DFT results

1. Ca2PtCd (space group No. 225): r²SCAN, from the optical spectrum Drude plasma frequency 6.34 eV
2. CsHBr2 (space group No. 64): r²SCAN+rVV10 atomic volume 36.1 Å^3/atom